Simulation summary

When the reaction MoO2Cl2 → MoO2Cl* + Cl* at a full inhibitor layer of butanethiol (bound by BuSH + F* → C4H9S* + HF; 4.2 per nm²) on non-crystalline HfO2 with an areal fluorine density of 6.7 atoms nm⁻² (surface cell area 1.19 nm²) is calculated with HSE06-D3(BJ)//r2SCAN+rVV10 (remark: not checked against measurements; one patch of a glass that a learned potential made; other bonds change too; the slab has a lower form), the ΔE, separated reactants → adsorbed products is -0.36 eV.

When MoCl5 adsorbed on a full inhibitor layer of aniline (bound by aniline + OH* → C6H6N* + H2O; 3.3 per nm²) on (0001)-oriented hexagonal La2O3 with a hydroxyl-terminated surface carrying 10.0 OH sites per nm² (surface cell area 1.20 nm²) is calculated with r2SCAN+rVV10 (remark: not checked against measurements; the adsorbed precursor is ionized, so this holds only at about one per cell; the slab has a lower form; the surface has many forms, and lower ones may exist), the energy change on adsorption of the intact molecule (negative if bound) is -1.07 eV.

We ran transition-state theory on rev-vdW-DF2//r2SCAN+rVV10 on bis(ethylcyclopentadienyl)ruthenium adsorbed on a full inhibitor layer of aniline (bound by aniline → C6H6N* + ½ H2; 4.3 per nm²), less one molecule per cell, on clean NiAl(110) (surface cell area 0.92 nm²) (remark: not checked against measurements; crowded by its periodic images; with estimated vibrations) and found that its activation energy of non-dissociative desorption at 250 °C (Arrhenius) is 0.66 eV, its log10 of the first-order rate constant for molecular desorption in s⁻¹ at 150 °C is 10.4, its log10 of the first-order rate constant for molecular desorption in s⁻¹ at 250 °C is 11.9 and its log10 of the first-order rate constant for molecular desorption in s⁻¹ at 350 °C is 12.9.

When the reaction C4H9S* → C4H8 + SH* at a full inhibitor layer of butanethiol (bound by BuSH → C4H9S* + H*; 4.4 per nm²) on bare NiSi(010), in the setting Pnma, whose b is the shortest axis (1.13 nm² cell) is calculated with RPBE//r2SCAN+rVV10 (remark: r2SCAN+rVV10 missed its lab check on layers' densities and losses; the slab has a lower form), the reaction barrier is 1.87 eV, the reaction energy ΔE, products in the adsorbed state is 1.43 eV, the reaction energy to the separated products is 0.50 eV and the product desorption energy is -0.93 eV.

We ran rev-vdW-DF2//r2SCAN+rVV10 on the reaction Ru(tmm)(CO)3 → Ru(tmm)(CO)3* (between the inhibitors; Ru(tmm)(CO)3 = tricarbonyl(trimethylenemethane)ruthenium) at a full inhibitor layer of FC6H4NH2 (bound by FC6H4NH2 → C6H5NF* + ½ H2; 2.5 per nm²), less one molecule per cell, on clean Ru(0001) surface (surface cell area 1.57 nm²) (remark: not checked against measurements; the top may be a constrained point on the way into the layer) and found that its energy of the transition state with respect to the separated reactants is 0.15 eV and its transition-state energy relative to the adsorbed state is 0.36 eV.

When the reaction Mo(PhEt)2 → Mo(PhEt)* + PhEt (Mo(PhEt)2 = bis(ethylbenzene)molybdenum) on non-crystalline Si3N4 with areal densities of 4.3 F and 4.3 NH per square nanometre (surface cell area 1.16 nm²) is calculated with rev-vdW-DF2//r2SCAN+rVV10 (remark: not checked against measurements; a structure isn't fully relaxed; its edge-sharing tetrahedra may be unusually reactive; one patch of a glass that a learned potential made; the slab has a lower form), the energy of the separated products relative to the separated reactants is 1.15 eV.

We ran transition-state theory on rev-vdW-DF2//r2SCAN+rVV10 on the reaction MoCl5 → MoCl4* + Cl* at a full inhibitor layer of octylphosphonic acid (bound by OctPO3H2 → PC8H18O3* + ½ H2; 5.4 per nm²) on bare W(110) (1.48 nm² cell, gas at 10 Pa) (remark: not checked against measurements; an inhibitor lifts off the surface, over an unknown barrier; each molecule is taken to wait as the bound ion; from a constrained structure, not a true saddle; includes a rearrangement of the surface; the inhibitors move aside, over an unknown barrier; the top may be a constrained point on the way into the layer; with estimated vibrations) and found that its log10(k_−1/s⁻¹) for the reverse step at 400 °C is -3.5 and its log10 γ (γ = reaction probability per collision) at 400 °C is -10.6.

We ran transition-state theory on ωB97M-V//r2SCAN+rVV10 on the reaction C8H11O3Si* + H2 → C8H12O3Si + H* at a full inhibitor layer of trimethoxy(phenyl)silane (bound by SiPh(OMe)3 + H* → SiC8H11O2* + CH4O; 1.8 per nm²) on amorphous Al2O3 with 7.2 OH per nm² (1.11 nm² cell, gas at 10 Pa) (remark: r2SCAN+rVV10 missed its lab check on layers' densities and losses; crowded by its periodic images; one patch of a glass that a learned potential made; other bonds change too; the slab has a lower form; with estimated vibrations) and found that its base-10 logarithm of the per-site net rate in s⁻¹ at 150 °C, assuming no competing reactions is -26.7, its base-10 logarithm of the per-site net rate in s⁻¹ at 250 °C, assuming no competing reactions is -19.9, its base-10 logarithm of the per-site net rate in s⁻¹ at 350 °C, assuming no competing reactions is -15.3 and its base-10 logarithm of the per-site net rate in s⁻¹ at 450 °C, assuming no competing reactions is -12.0.